DFT results

- Sc4GaGe3O4 [P-42m, No. 111]: DFT-r2SCAN mass density 4.69 g/cm^3, energy above the convex hull of competing phases 97 meV/atom, cohesive energy (E_coh) 5.75 eV atom⁻¹, density of states at the Fermi level 0.19 per eV per atom
- 3R-MoSeS [R3m]: vdW-DF-cx mass density 6.14 g/cm^3, energy above the convex hull of competing phases 4 meV/atom
- SbTe4 [R-3m, No. 166]: rev-vdW-DF2 mass density 6.55 g/cm^3, energy above the convex hull of competing phases 49 meV/atom, density of states at the Fermi level 0.61 per eV per atom
- BaBi3O4SeI [Pm]: DFT-r2SCAN mass density 7.60 g/cm^3, energy above the convex hull of competing phases 34 meV/atom, cohesive energy (E_coh) 3.89 eV atom⁻¹
- potassium tetrasilicate [C2/m, No. 12]: DFT-r2SCAN mass density 2.38 g/cm^3, energy above the convex hull of competing phases 26 meV/atom, cohesive energy (E_coh) 5.90 eV atom⁻¹ [measured: K2Si4O9 (amorphous): density = 2.387 g/cm³]
- La3Mg2N4 [R-3m, No. 166]: DFT-r2SCAN mass density 5.93 g/cm^3, energy above the convex hull of competing phases 39 meV/atom, cohesive energy (E_coh) 5.06 eV atom⁻¹, density of states at the Fermi level 0.12 per eV per atom
- molybdenum phosphide [P-6m2, No. 187]: DFT-r2SCAN mass density 7.31 g/cm^3, energy above the convex hull of competing phases -114 meV/atom, cohesive energy (E_coh) 5.21 eV atom⁻¹, density of states at the Fermi level 0.37 per eV per atom [measured: density = 7.34 g/cm³]
- Ba3Lu2Y2O9 [R3, No. 146]: DFT-r2SCAN mass density 6.77 g/cm^3, energy above the convex hull of competing phases 16 meV/atom, cohesive energy (E_coh) 6.50 eV atom⁻¹
- Tl4In8Sn3Te19 [C2, No. 5]: r2SCAN+rVV10 mass density 6.12 g/cm^3, cohesive energy (E_coh) 2.95 eV atom⁻¹
- Ca4SnTe5 [I4/m]: r2SCAN+rVV10 mass density 4.74 g/cm^3, energy above the convex hull of competing phases 17 meV/atom, cohesive energy (E_coh) 4.07 eV atom⁻¹
- Bi6TeO12 [C2/m, No. 12]: DFT-r2SCAN mass density 7.24 g/cm^3, energy above the convex hull of competing phases 85 meV/atom, cohesive energy (E_coh) 3.84 eV atom⁻¹
- HfTa3Ge4As4 [P4mm, No. 99]: DFT-r2SCAN mass density 10.50 g/cm^3, energy above the convex hull of competing phases 33 meV/atom, cohesive energy (E_coh) 5.25 eV atom⁻¹, density of states at the Fermi level 0.23 per eV per atom
- Hf2Pt2InSb [I-42d, No. 122]: DFT-r2SCAN mass density 12.81 g/cm^3, energy above the convex hull of competing phases -115 meV/atom, cohesive energy (E_coh) 5.90 eV atom⁻¹
- cubic perovskite BaRuO3 [Pm-3m]: DFT-r2SCAN mass density 7.35 g/cm^3, energy above the convex hull of competing phases 31 meV/atom, cohesive energy (E_coh) 5.39 eV atom⁻¹, density of states at the Fermi level 0.25 per eV per atom
- BaLaC4 [I4_1/amd, No. 141]: DFT-r2SCAN mass density 4.57 g/cm^3, energy above the convex hull of competing phases 83 meV/atom, cohesive energy (E_coh) 6.22 eV atom⁻¹, density of states at the Fermi level 0.19 per eV per atom
- YRuBe2B2 [Pbam]: DFT-r2SCAN mass density 5.69 g/cm^3, energy above the convex hull of competing phases 178 meV/atom, cohesive energy (E_coh) 5.44 eV atom⁻¹, density of states at the Fermi level 0.25 per eV per atom
- ZnGa3ON3 [P3m1, No. 156]: DFT-r2SCAN mass density 5.99 g/cm^3, energy above the convex hull of competing phases 5 meV/atom, cohesive energy (E_coh) 4.27 eV atom⁻¹
- yttrium bismuthide [P-6m2, No. 187]: DFT-r2SCAN mass density 7.57 g/cm^3, energy above the convex hull of competing phases 245 meV/atom, density of states at the Fermi level 0.06 per eV per atom
- TaMoN2 [P-6m2, No. 187]: DFT-r2SCAN mass density 12.11 g/cm^3, energy above the convex hull of competing phases 129 meV/atom, cohesive energy (E_coh) 6.59 eV atom⁻¹, density of states at the Fermi level 0.46 per eV per atom
- zinc blende beryllium selenide [F-43m, No. 216]: DFT-r2SCAN mass density 4.25 g/cm^3, energy above the convex hull of competing phases -939 meV/atom, cohesive energy (E_coh) 4.10 eV atom⁻¹ [measured: density = 4.315 g/cm³ (sphalerite), cohesive energy = 725 kJ/mol (heats of formation)]
- Ba4ZnMo3O12 [Im-3m, No. 229]: DFT-r2SCAN mass density 6.81 g/cm^3, energy above the convex hull of competing phases 12 meV/atom, cohesive energy (E_coh) 5.62 eV atom⁻¹, density of states at the Fermi level 0.21 per eV per atom
- Li2NiCuH6 [Fm-3m]: DFT-r2SCAN mass density 3.34 g/cm^3, energy above the convex hull of competing phases 29 meV/atom, cohesive energy (E_coh) 2.78 eV atom⁻¹, density of states at the Fermi level 0.14 per eV per atom
- tungsten dinitride [P-6m2, No. 187]: DFT-r2SCAN mass density 12.32 g/cm^3, energy above the convex hull of competing phases 108 meV/atom, cohesive energy (E_coh) 6.21 eV atom⁻¹ [measured: WN2 (hexagonal): density = 7700 kg/m³]
- CrMo2N6H6 [P6_3/mcm, No. 193]: r2SCAN+rVV10 mass density 4.78 g/cm^3, cohesive energy (E_coh) 4.41 eV atom⁻¹
- La2Zn6Ge3 [P-62m, No. 189]: DFT-r2SCAN mass density 6.99 g/cm^3, cohesive energy (E_coh) 3.09 eV atom⁻¹, density of states at the Fermi level 0.098 per eV per atom
- (NO2)B2F7 [C2]: r2SCAN+rVV10 mass density 2.23 g/cm^3, energy above the convex hull of competing phases 12 meV/atom, cohesive energy (E_coh) 4.65 eV atom⁻¹
- K2V4O10(SeO3) [P1, No. 1]: DFT-r2SCAN mass density 2.84 g/cm^3, energy above the convex hull of competing phases 33 meV/atom, cohesive energy (E_coh) 5.23 eV atom⁻¹
- VTc7 [P-6m2, No. 187]: DFT-r2SCAN mass density 10.80 g/cm^3, energy above the convex hull of competing phases 141 meV/atom, cohesive energy (E_coh) 6.02 eV atom⁻¹, density of states at the Fermi level 1.08 per eV per atom
- PrRe4Si2 [Cmmm]: DFT-r2SCAN mass density 12.99 g/cm^3, energy above the convex hull of competing phases 10 meV/atom, density of states at the Fermi level 0.60 per eV per atom
- CuPt2O4 [I4_1/a, No. 88]: r2SCAN+U mass density 10.75 g/cm^3, energy above the convex hull of competing phases 23 meV/atom, density of states at the Fermi level 0.37 per eV per atom
- CaMgAu4 [F-43m, No. 216]: DFT-r2SCAN mass density 11.71 g/cm^3, energy above the convex hull of competing phases 138 meV/atom, cohesive energy (E_coh) 3.39 eV atom⁻¹, density of states at the Fermi level 0.49 per eV per atom
- TlAgBi2SnSe2S3 [R3m, No. 160]: r2SCAN+rVV10 mass density 7.23 g/cm^3, energy above the convex hull of competing phases 33 meV/atom, cohesive energy (E_coh) 3.29 eV atom⁻¹